Simulation summary

With TM, we obtain for the (100) surface of Ge1 Ir1 Mg1 in P4/nmm (10.2 Å film) (remark: doubtful: it includes the strain energy of another functional's geometry) an E_surf of 1.66 J/m².
Calculations on the (010) surface of Ag2 In5 Sn1 in Cm (6.4 Å film) with MACE-MPA-0 (machine-learned potential) yield an E_surf of 0.31 J/m².
With PET-OMat-S (machine-learned potential), we obtain for neutral P_i in In1 Na1 P1 in C2/m (36-atom cell, from the pure elements) a defect formation energy of 0.92 eV.
With HSE06, we obtain for neutral V_Al in Al1 B2 P3 in Pmm2 (48-atom cell, from the pure elements) (remark: doubtful: it includes the strain energy of another functional's geometry) a defect formation energy of 2.80 eV.
Calculations on Au_Ag in Ag2 Ba3 Mg1 in P4/mmm (1 in 8) with HSE06 yield an average DOS within approximately ±0.4 eV of the Fermi level of 0.797 states/eV per atom.
Calculations on AlBiTaNbO8 in P2 with WC yield a computed band gap of 2.47 eV.
Calculations on a neutral Ru vacancy in RuPd7 in Fm-3m (32-atom cell, Ru-rich) with MACE-MPA-0 (machine-learned potential) yield a defect formation energy of 0.32 eV.
Calculations on Ba4HfZrO8 in Cmmm with HSE06 yield an average bond length from Hf to its 6 closest atoms of 2.080 Å.
With HSE06, we obtain for a neutral Al vacancy in InGa2AlP4 in P3m1 (32-atom cell) a computed largest eigenvalue gap in the neighborhood of the Fermi level of 1.295 eV and a computed HOMO-LUMO gap of 0.000 eV.
With optPBE-vdW, we obtain for Pt4CuGa in C2/m an average DOS within approximately ±0.2 eV of the Fermi level of 0.480 states/eV per atom.
With PBEsol, we obtain for the (10-10) surface of D019 Fe3Ge in P63/mmc (13.1 Å film) a workfunction of 4.72 eV.
Calculations on ordered CdS0.5Te0.5 in I-42d with LDA (remark: doubtful: it includes the strain energy of another functional's geometry) yield an enthalpy of formation of -0.48 eV atom⁻¹.
With MN15-L, we obtain for YFe2GeP in I4mm an average DOS within approximately ±0.4 eV of the Fermi level of 0.585 states/eV per atom.
Calculations on As2 P6 Sc3 Y5 in R-3m with PET-OMAD-S (machine-learned potential) yield an elastic-constant Debye temperature T_D of 420.8 K.
With r2SCAN, we obtain for the (110) surface of RhCu2Al3 in P4/mmm (10.7 Å film) a workfunction of 4.74 eV.
With r2SCAN, we obtain for a (10-10)-oriented slab of Ca2 In1 Pd4 Sn1 (about 8 Å thick, with Sr for the outermost Ca) a workfunction of 3.11 eV.
Calculations on the (100) surface of Ag2 Al6 Ga1 in C2/m (16.9 Å film) with r2SCAN-L (remark: doubtful: it includes the strain energy of another functional's geometry) yield an E_surf of 0.93 J/m².
Calculations on Ga4 Ir5 Nb1 in P4/mmm with HSE06 yield a computed band gap of 0.00 eV.
Calculations on N_O (next to 4 Ba and 2 La) in Ba3 La1 O4 in P-1 (1 in 16) with r2SCAN yield an average DOS within approximately ±0.4 eV of the Fermi level of 0.202 states/eV per atom.
With HSE06, we obtain for a neutral Sn vacancy (site 1 of 2) in HfSn3O8 in Immm (24-atom cell) a computed largest eigenvalue gap in the neighborhood of the Fermi level of 1.179 eV, a computed HOMO-LUMO gap of 0.000 eV, a cell spin magnetic moment of 4 μ_B and a largest single-site spin moment (m_max) of 0.731 μ_B.
Calculations on the (110) surface of quaternary Heusler MnRhCoSn in F-43m (8.6 Å film) with PBEsol yield a workfunction of 4.61 eV.
With LAK, we obtain for Y2TaNbN4O2 in Pm (remark: doubtful) an electron effective mass m* of 1.27 mₑ.
With HSE06, we obtain for As4 Ga7 N3 in R3 an enthalpy of formation of -0.31 eV atom⁻¹.
With PBEsol, we obtain for neutral V_Mg (14-fold site) in Ag5 Mg6 Sn1 in C2/m (24-atom cell) an average DOS within approximately ±0.4 eV of the Fermi level of 0.310 states/eV per atom.
With PBEsol, we obtain for the (110) surface of V3SiC in Cmcm (5.8 Å film) an average DOS within approximately ±0.2 eV of the Fermi level of 0.942 states/eV per atom.
With r2SCAN+SOC, we obtain for neutral Mg_La (site 3 of 3) in La5 Mg6 Sr1 in C2/m (24-atom cell) an average DOS within approximately ±0.4 eV of the Fermi level of 1.008 states/eV per atom.
With optB88-vdW, we obtain for neutral V_Pt (9-fold site) in Pt3 Sn2 in Cmcm (30-atom cell) an average DOS within approximately ±0.4 eV of the Fermi level of 0.382 states/eV per atom.
With PET-MAD-S 1.6 (machine-learned potential), we obtain for Cs1 Ga1 Se2 in C2/c a K_0 of 14 GPa.
With r2SCAN, we obtain for Ir1 Pu2 in P31m an average DOS within approximately ±0.4 eV of the Fermi level of 2.056 states/eV per atom, a near-E_F spin polarization of 72.63 % and a largest single-site spin moment (m_max) of 5.388 μ_B.
Calculations on the (010) surface of Hf2Co2Zn in Immm (10.3 Å film) with HSE06 yield a workfunction of 3.83 eV.
With rVV10, we obtain for a 2D slab of Hf1 Nb2 Te6 in C2/m (2 layers) a workfunction of 4.96 eV.
Calculations on a sheet of Ge2Bi2S5 in P-3m1 (2 layers) with TPSS yield an ionization potential (IP) of 5.76 eV.